Computed values

formula, space group, system, functional, remark, result, experiment
I₂Lu₂Si, #166, -, r2SCAN+D4, -, atomic volume 30.9 Å^3/atom, -
Cd₂SeTe₂Zn, #156, -, r2SCAN+rVV10, -, formation energy from the elements -0.58 eV atom⁻¹, -
titanium niobium carbide (TiNbC₂), #166, spin-orbit: if heavy, r2SCAN meta-GGA, -, "phonon-limited resistivity at 300 K along the most conductive direction (r2SCAN, with any spin-orbit correction) 18.11 μΩ cm; resistivity anisotropy ρ_max/ρ_min (r2SCAN, with any spin-orbit correction) 1.06; phonon contribution to the resistivity at 77 K from Ziman's formula with the r2SCAN functional and any spin-orbit coupling (SOC) correction 1.41 μΩ cm; phonon-limited TCR at 300 K (r2SCAN, including any SOC correction) 0.465 % per K; Drude relaxation time at 300 K (r2SCAN, with any spin-orbit correction) 7.4 fs; ħω_p (r2SCAN, incl. any SOC correction) 5.92 eV", -
silver cadmium tin sulfide (Ag₂CdSnS₄), #31, -, r2SCAN meta-GGA, -, computed E_gap 0.74 eV, -
Nd₂Co₂In intermetallic, #65, (061) slab, r2SCAN meta-GGA, -, surface energy σ 1.10 J/m², -
silver magnesium indium sulfide (AgMg₂InS₄), #8, -, r2SCAN+rVV10, -, conduction-band density of states effective mass 0.23 m_0; hole DOS mass 2.71 m_0; minimum energy separation to the next conduction band for states near the CBM 1.73 eV; effective electron mass mn* in the direction of lowest mass 0.20 m_0; effective electron mass mn* in the direction of largest mass 0.30 m_0; energy separation between the CBM and the opposite-spin conduction band edge 0.00 eV, -
PtAg2, P-3m1, -, r2SCAN meta-GGA, -, density 13.93 g/cc; energy above the convex hull of competing phases 0 meV atom⁻¹; crystal binding energy relative to isolated atoms 3.85 eV atom⁻¹; DOS at EF 0.35 per eV per atom, -
lithium hafnium sulfide (LiHf₃S₆), #164, -, r2SCAN+rVV10, -, formation energy from the elements -1.77 eV atom⁻¹, -
AsNTi₃, #63, -, r2SCAN meta-GGA, -, atomic volume 13.2 Å^3/atom, -
ordered AlSe₀.₅S₀.₅, #156, -, vdW-DF-cx, -, atomic volume 25.6 Å^3/atom, -
indium titanium nitride (InTi₄N₃), #194, -, isotropic Eliashberg theory in r2SCAN, -, r2SCAN superconducting transition temperature from isotropic Eliashberg theory including any spin-orbit correction 0.0 K, -
magnesium zinc telluride (Mg₂ZnTe₃), #36, -, r2SCAN+rVV10, -, magnetic moment per atom 0.00 μ_B/atom, -
Ba₂OTe, #129, -, HSEsol, -, formation energy from the elements -2.40 eV atom⁻¹, -
Ta5B6, Cmmm, -, "the Boltzmann equation for a metal (on r2SCAN's electron-phonon coupling, with PBEsol's spin-orbit correction)", -, "electron mean free path at 300 K 10.5 nm; resistivity due to electron-phonon scattering at 300 K 13.79 μΩ cm; electrical resistivity of a square nanowire 8 nm wide at 300 K (r2SCAN, with any SOC correction) 25.9 μΩ cm; Drude relaxation time at 300 K (r2SCAN, with any spin-orbit correction) 14.3 fs; resistivity anisotropy ρ_max/ρ_min (r2SCAN, with any spin-orbit correction) 1.22; phonon-limited resistivity at 300 K along the most conductive direction (r2SCAN, with any spin-orbit correction) 12.64 μΩ cm", -
eulytite-type bismuth orthogermanate, -, -, r2SCAN meta-GGA, -, "r2SCAN-BTE κl ∥ a at 300 K 1.93 W/m·K; r2SCAN lattice thermal conductivity κL in the b direction at 300 K from the phonon Boltzmann equation 1.93 W/m·K; c-axis lattice thermal conductivity at 300 K from the Boltzmann transport equation with r2SCAN 1.93 W/m·K; MFP below which phonons contribute 50% of κ_lat at 300 K (r²SCAN, BTE) 51.3 nm; direction-averaged phonon thermal conductivity of the isotopically pure crystal at 300 K from the Boltzmann transport equation with r2SCAN 2.08 W/m·K; four-phonon contribution to the total scattering rate of heat-carrying phonons at 300 K (BTE, r2SCAN) 12.5 %", "thermal conductivity 2.59 W/(m K) (eulytine, single crystal, 300 K)"
Mn2AlC, P63/mmc, -, r2SCAN meta-GGA, -, maximum phonon frequency ω_max at the Gamma point (no NAC) 615 cm⁻¹, -
titanium gallium carbide (Ti₆Ga₂C), #164, -, r2SCAN meta-GGA, -, "maximum local magnetic moment 0.28 μ_B; saturation magnetization 0.00 T; unsigned degree of spin polarisation at EF 0.00 %; lowest energy among non-FM spin configurations, referenced to FM -5 meV per magnetic atom", -
ordered Sr₀.₅Ca₀.₅PbO₃, #26, -, r2SCAN meta-GGA, -, magnetic moment per atom 0.00 μ_B/atom, -
Zr3RuO, Pnma, -, r2SCAN meta-GGA, -, computed E_gap 0.00 eV, -
Zr₃Ti₂Ga₃ intermetallic, #193, -, "r2SCAN+DMFT at 600 K with a fixed double counting, paramagnetic, with an assumed rate for phonons", with mostly assumed scattering, "DMFT resistivity at 600 K 113 μΩ cm; S (DMFT, 600 K) 7.2 μV K⁻¹", -
chalcopyrite silver aluminum ditelluride, -, "temperature: 300, mass of: Ag, mass: 6.9", "Boltzmann equation in r2SCAN, with Ag's mass set to 6.9", -, "orientation-averaged phonon thermal conductivity at 300 K from the Boltzmann transport equation using r²SCAN and a modified mass for one element 4.24 W/m·K; r2SCAN Boltzmann-transport lattice thermal conductivity κl along the best-conducting direction at 300 K after mass substitution on one element 4.34 W/m·K; minimum over directions of the lattice thermal conductivity κl at 300 K from r2SCAN Boltzmann transport with mass substitution on one element 4.03 W/m·K; ratio of κph along the most conductive direction to that along the least conductive at 300 K with one element assigned a different mass (Boltzmann transport, r²SCAN meta-GGA) 1.08; isotopically pure average lattice thermal conductivity at 300 K (r2SCAN, BTE, one element's mass changed) 4.33 W/m·K; average phonon linewidth-to-frequency ratio at 300 K from the r2SCAN Boltzmann transport equation with the mass of one element modified 3.21 %", -
Cu3VTe3Se, R3m, -, r2SCAN meta-GGA, -, density 5.90 g/cc; energy above the convex hull of competing phases 2 meV atom⁻¹; crystal binding energy relative to isolated atoms 3.58 eV atom⁻¹, -
hafnium tungsten nitride (HfW₃N₄), #221, -, r2SCAN meta-GGA, the magnetic order is undecided, magnetic moment per atom 0.00 μ_B/atom, -
CaLaMnNbO₆, #4, -, r2SCAN+U, -, magnetic moment per atom 0.00 μ_B/atom, -